Computed values

formula  space group  theory  theoretical band gap [eV]
Al4As3B4N5  No. 156  r²SCAN  0.0